At the PBEsol+DMFT level, Li2AlRhO4 in P2/m, #10 shows a largest screened d-shell local moment in the paramagnetic phase of 0.051 μB and a maximum instantaneous local moment of a d shell of 0.986 μB. At the PBEsol+DMFT level, Ni5Al in Cmmm, #65 (uniaxial strain ε = -3% along [001]) shows a largest screened d-shell local moment in the paramagnetic phase of 0.200 μB, a maximum instantaneous local moment of a d shell of 1.024 μB and an effective mass enhancement of 1.813. At the PBEsol+DMFT level, CoZn2Al6 in P-62m shows a largest screened d-shell local moment in the paramagnetic phase of 0.168 μB, a maximum instantaneous local moment of a d shell of 1.315 μB and an effective mass enhancement of 1.118. At the PBEsol+DMFT level, TiZrIn in I4mm, #107 (at the lattice parameters of ScZrIn) shows a largest screened d-shell local moment in the paramagnetic phase of 0.241 μB, a maximum instantaneous local moment of a d shell of 1.677 μB and an effective mass enhancement of 1.191. At the PBEsol+DMFT level, ZrTaNb2 in Fm-3m shows a largest screened d-shell local moment in the paramagnetic phase of 0.207 μB, a maximum instantaneous local moment of a d shell of 1.769 μB and an effective mass enhancement of 1.085. At the PBEsol+DMFT level, LaFeMnSi2 in F222 shows a largest screened d-shell local moment in the paramagnetic phase of 2.044 μB and a maximum instantaneous local moment of a d shell of 2.648 μB. At the PBEsol+DMFT level, BaNbAuAs2 in I-4m2 shows a largest screened d-shell local moment in the paramagnetic phase of 0.432 μB, a maximum instantaneous local moment of a d shell of 1.815 μB and an effective mass enhancement of 1.226. At the PBEsol+DMFT level, HfVSi in P4/nmm, #129 shows a largest screened d-shell local moment in the paramagnetic phase of 0.138 μB and a maximum instantaneous local moment of a d shell of 1.837 μB. At the PBEsol+DMFT level, Ag2PdSn in Amm2, #38 (at the lattice parameters of Ag2InSn) shows a largest screened d-shell local moment in the paramagnetic phase of 0.012 μB, a maximum instantaneous local moment of a d shell of 0.572 μB and an effective mass enhancement of 1.009. According to PBEsol+DMFT, NiAu2Si in I4/mmm, #139 has a largest screened d-shell local moment in the paramagnetic phase of 0.138 μB, a maximum instantaneous local moment of a d shell of 0.972 μB and an effective mass enhancement of 1.356. At the PBEsol+DMFT level, FeCd2Ag in P4/mmm (+2% biaxial strain in the (001) plane) shows a largest screened d-shell local moment in the paramagnetic phase of 2.263 μB and a maximum instantaneous local moment of a d shell of 2.508 μB. According to PBEsol+DMFT, TiRuIrGa in F-43m has a largest screened d-shell local moment in the paramagnetic phase of 0.050 μB and a maximum instantaneous local moment of a d shell of 1.498 μB. At the PBEsol+DMFT level, alpha-AuTi3 in Pm-3m shows a largest screened d-shell local moment in the paramagnetic phase of 0.337 μB, a maximum instantaneous local moment of a d shell of 1.699 μB and an effective mass enhancement of 1.326. At the PBEsol+DMFT level, Na2MoBr6 in R-3 (-4.5% uniaxial strain along [11-20]) shows a largest screened d-shell local moment in the paramagnetic phase of 1.925 μB, a maximum instantaneous local moment of a d shell of 2.362 μB and an effective mass enhancement of 3.349. At the PBEsol+DMFT level, ZrTiAg in I4mm, #107 shows a largest screened d-shell local moment in the paramagnetic phase of 0.147 μB, a maximum instantaneous local moment of a d shell of 1.662 μB and an effective mass enhancement of 1.113. According to PBEsol+DMFT, NiBi2 in C2/m, #12 (uniaxial strain ε = +1.6% along [001]) has a largest screened d-shell local moment in the paramagnetic phase of 0.044 μB, a maximum instantaneous local moment of a d shell of 0.962 μB and an effective mass enhancement of 1.151. According to PBEsol+DMFT, copper metasilicate (CuSiO3) in Pmma, #51 ((001) biaxial strain, ε = +1%) (remark: not the ground state) has a largest screened d-shell local moment in the paramagnetic phase of 0.858 μB and a maximum instantaneous local moment of a d shell of 0.938 μB. According to PBEsol+DMFT, Ni4BiP3Te4 in P3m1, #156 has a largest screened d-shell local moment in the paramagnetic phase of 0.062 μB, a maximum instantaneous local moment of a d shell of 1.006 μB and an effective mass enhancement of 1.090. At the PBEsol+DMFT level, anduoite (ruthenium diarsenide) (uniaxial strain ε = +3% along [001]) shows a largest screened d-shell local moment in the paramagnetic phase of 0.048 μB and a maximum instantaneous local moment of a d shell of 1.428 μB. At the PBEsol+DMFT level, Zr2FeZn3 in R-3m, #166 shows a largest screened d-shell local moment in the paramagnetic phase of 0.827 μB, a maximum instantaneous local moment of a d shell of 1.979 μB and an effective mass enhancement of 1.353. At the PBEsol+DMFT level, FeCo4Ge3 in P4/mmm, #123 shows a largest screened d-shell local moment in the paramagnetic phase of 2.552 μB and a maximum instantaneous local moment of a d shell of 2.760 μB. At the PBEsol+DMFT level, TiAu4 in I4/m, #87 shows a largest screened d-shell local moment in the paramagnetic phase of 0.345 μB, a maximum instantaneous local moment of a d shell of 1.687 μB and an effective mass enhancement of 1.293. At the PBEsol+DMFT level, TaNbSi2C4 in P3m1, #156 ((10-10) biaxial strain, ε = -3%) shows a largest screened d-shell local moment in the paramagnetic phase of 0.084 μB, a maximum instantaneous local moment of a d shell of 1.630 μB and an effective mass enhancement of 1.035. According to PBEsol+DMFT, LiVCoAl in F-43m, #216 ((001) biaxial strain, ε = +1.2%) has a largest screened d-shell local moment in the paramagnetic phase of 0.083 μB and a maximum instantaneous local moment of a d shell of 1.946 μB. According to PBEsol+DMFT, ZrNbGe2Sb2 in P4mm has a largest screened d-shell local moment in the paramagnetic phase of 0.008 μB, a maximum instantaneous local moment of a d shell of 1.732 μB and an effective mass enhancement of 1.038. At the PBEsol+DMFT level, HfTiCSb in P63mc, #186 shows a largest screened d-shell local moment in the paramagnetic phase of 0.093 μB, a maximum instantaneous local moment of a d shell of 1.582 μB and an effective mass enhancement of 1.070. At the PBEsol+DMFT level, BaPbNb2N2O4 in I4mm, #107 shows a largest screened d-shell local moment in the paramagnetic phase of 0.045 μB and a maximum instantaneous local moment of a d shell of 1.452 μB. At the PBEsol+DMFT level, MnP-type nickel monosilicide shows a largest screened d-shell local moment in the paramagnetic phase of 0.020 μB, a maximum instantaneous local moment of a d shell of 0.973 μB and an effective mass enhancement of 1.105. At the PBEsol+DMFT level, HfTiGe4 in Amm2, #38 shows a largest screened d-shell local moment in the paramagnetic phase of 0.082 μB, a maximum instantaneous local moment of a d shell of 1.629 μB and an effective mass enhancement of 1.068. At the PBEsol+DMFT level, L12 Fe3Ge ((001) in-plane biaxial strain of +1.6%, no out-of-plane cell relaxation) shows a largest screened d-shell local moment in the paramagnetic phase of 1.942 μB and a maximum instantaneous local moment of a d shell of 2.407 μB. According to PBEsol+DMFT, PdSnF6 in R-3 has a largest screened d-shell local moment in the paramagnetic phase of 1.848 μB and a maximum instantaneous local moment of a d shell of 1.887 μB. According to PBEsol+DMFT, ScRuGa in P-62m, #189 has a largest screened d-shell local moment in the paramagnetic phase of 0.061 μB, a maximum instantaneous local moment of a d shell of 1.480 μB and an effective mass enhancement of 1.061.